First-principles data

Calculations on β-cristobalite silica (space group I4̄2d) (under uniaxial strain of +2% in the [110] direction, other dimensions fixed) with DFT-r2SCAN yield an energy relative to the unstrained cell of 0.698 meV/atom and a uniaxial stress, positive in tension of 1.176 GPa.
Calculations on palmierite-type Nb₂Ba₃O₈ (space group R3̄m) (-1% equibiaxial strain in (101̄0)) with DFT (LDA) yield an energy relative to the unstrained cell of 1.693 meV/atom and a mean in-plane stress, positive in tension of -1.717 GPa.
Calculations on AlGaN₂ (space group R3̄m) (under uniaxial strain of +2.25% in the [0001] direction, other dimensions fixed) with DFT (LDA) yield an energy relative to the unstrained cell of 8.398 meV/atom and a uniaxial stress, positive in tension of 13.53 GPa.
Calculations on BiYNa₂Te₄ (space group P2/m) (biaxially strained by +2% in the (100) plane, cell otherwise fixed) with DFT-r2SCAN yield an energy relative to the unstrained cell of 5.391 meV/atom and a mean in-plane stress, positive in tension of 1.271 GPa.
Calculations on hexagonal-diamond Ge (space group P63/mmc) (+3% uniaxial strain along [1-100], other dimensions held) with PET-MAD-S 1.6 (machine-learned potential) yield an energy relative to the unstrained cell of 6.944 meV/atom and a uniaxial stress, positive in tension of 3.192 GPa.
Calculations on L10 CuAu (+1% uniaxial deformation along [100]) with rMS-RPBEl (remark: doubtful) yield an energy relative to the unstrained cell of 0.520 meV/atom.
Calculations on BaAg2SnS4 (space group I222) (-2.4% uniaxial strain along [010]) with DFT-PBEsol yield an energy relative to the unstrained cell of 1.345 meV/atom and a uniaxial stress, positive in tension of -0.750 GPa.
With LAK, we obtain for HfSnO₃ (space group R3m) (-1.5% equibiaxial strain in (0001)) an energy relative to the unstrained cell of 6.843 meV/atom and a mean in-plane stress, positive in tension of -4.785 GPa.